First-principles data

[r²SCAN-D4//ωB97X-D3(BJ)] splitting of a free TaCl4(NSi2H6) molecule into neutral TaCl3(NSi2H6) and Cl fragments (remark: not checked against measurements): bond dissociation energy at 0 K = 3.99 eV
[r²SCAN+rVV10] F-terminated Si(100)-(2×1), one F per dimer atom, etch step F2(g) → F (on a further Si) + F (on its neighbour Ge and a further Si), with the surface's Ge-Si parted (the first reaction of F2 near the Si-Ge back bond of (*Ge)2SiF2; once the site has reacted with 1 F2; Ge in place of two of the site's Si neighbours), surface area of 1.18 nm² per cell (remark: the saddle may be that of another motion): ZPE(TS) − ZPE(adsorbed state) = -0.01 eV, ZPE correction to ETS (referenced to separated reactants) = 0.01 eV
[PBEsol on HSE06 geometries] baddeleyite-type HfO2, point defect B(Hf), charge 0, spin 1/2, about C1 symmetry, nucleus: B with 3 O at 1.37 to 1.40 Å and 1 Hf at 2.54 Å, part of the defect, 3.39 Å from the atom with the most spin: ¹¹B isotropic HFCC = 0.02 MHz, axial part b of the boron-11 hyperfine tensor (where A∥ = a + 2b) = 0.44 MHz, CQ(¹¹B) = 3.14 MHz, Voronoi spin population of the atom = 0.000 electrons
[ωB97M-V/SMD//B3LYP-D4 with 12 explicit outer waters] aqueous [Ag(OH)(H2O)], linear, singlet: average total IAO charge on the outer-sphere water molecules = -0.01 e
[LAK + Boltzmann transport] rough fcc Al(111) surface with 0.25 monolayer of self-adatoms randomly distributed over lattice sites, sample-averaged (N = 2), 111 Å² surface area per cell (remark: the same calculation in r2SCAN missed its lab check): diffuse scattering fraction 1 - p (0 for specular scattering) = 0.775, Δρ·d per surface, thick-film limit = 7.49 μΩ cm nm
[HSE06] sinoite (Si2N2O), point defect Zn(Si), most stable geometry for each charge state (remark: not checked against measurements): defect relaxation volume in charge state -1 at EF = E_VBM = 11.5 Å^3, relaxation volume of the defect with charge -1, electron chemical potential at the CBM = 2.2 Å^3
[LAK] fluorite-type LaH2, relaxed using the r2SCAN functional: average Fermi velocity = 5.76 ×10⁵ m/s
[RPBE//r²SCAN+rVV10] (0001)-oriented β-Si3N4 covered by OH and NH species at respective areal densities of 6.0 and 6.0 per nm², etch step (*N)2SiF2 + HF(g) + NH3(g) → (*N)SiF3 + *NH + NH3(g) (HF breaking the Si-N back bond, with NH3 as the proton's relay; once the site has reacted with 1 HF; the site also has a dative bond to *NH2), simulation cell of 1.50 nm² (remark: not checked against measurements; other bonds change too; the surface is metastable, as it has a lower form): ΔEr for the most favorable site identified (isolated reactants → isolated products) = -1.78 eV
[RPBE//r²SCAN+rVV10] adsorbate-free Si(001)-(2×1), reaction AsH3(g) → AsH2* + H* (dissociative adsorption) at the two atoms of one dimer (bare Ge and bare Ge), A = 2.36 nm² per surface cell (remark: r2SCAN+rVV10 missed its lab check on barriers; the adsorbed state is at another site): activation energy from the adsorbed state = 0.83 eV
[r²SCAN-D4/SMD//B3LYP-D4] aqueous etch step in which H2O cleaves the Ge-Ge bond of GeH(GeH3)(SiH3)-GeH3 (cluster model of SiGe), direct reaction in pure water with 3 more waters included explicitly, no intermediate adduct (remark: this method missed its lab check; the change with temperature is unreliable; a lower path may exist; ωB97M-V's barriers for Ge and SiGe are far above those from measured etch rates): log10(k_Eyring/s⁻¹) per bond at 80 °C in pure water = -14.7, log10(k_Eyring/s⁻¹) per bond at 160 °C in pure water = -10.7
[r²SCAN] amorphous InGaZnO4 with a low mass density of 5.53 g cm⁻³, In atom (bonded to 5 O; 3.53 Å from the defect) at an O vacancy holding one H (charge -1; as H on metal; the missing O was bonded to 1 Ga and 2 Zn; nearest metals Ga at 1.8 Å, Zn at 2.1 Å, Zn at 2.6 Å, In at 2.9 Å and Ga at 3.1 Å) (remark: not checked against measurements; a learned potential made the glass; the structure isn't a minimum in HSE06; it may ionize in a larger cell; metals trap two of the electrons, and in HSE06 such forms are almost never as stable as charge +1; includes a lasting rearrangement of the glass; without the cell's charged background, about 0.2 eV higher per unit of positive charge; with the core hole its sign may differ): initial-state ΔBE(In 1s) vs. the In mean in the defect-free film = 0.19 eV, In 1s binding energy shift in the initial-state approximation, relative to the same atom without the defect = -0.07 eV
[PBE0-D3(BJ)/SMD//B3LYP-D4 with no outer waters] the aqueous conversion of [Cu(C6H5O7)(OH)(H2O)]²⁻ (distorted square pyramidal, doublet, ligand bound by 1 alcohol OH and 2 carboxyl O, protonated at coordinated alcohol O) to [Cu(C6H5O7)(OH)(H2O)2]²⁻ (square pyramidal, doublet, ligand bound by 1 alcohol OH and 1 carboxyl O, protonated at coordinated alcohol O), balanced by liquid water; ligand, in any protonation state: citrate (remark: not checked against measurements): standard Gibbs free energy change at 25 °C = 13.7 kJ/mol